compound & symmetry & method & ΔEf [eV atom⁻¹] \\
\hline
GdNi4In & F-43m & DFT (r2SCAN) & -0.3 \\